First-principles data

| Crystal | Symmetry | Case | Functional | Calculated band gap in LDA [eV] |
|---|---|---|---|---|
| Sr3Ca2Bi3 | P63/mcm | compare: mixture | DFT (LDA) | 0.00 |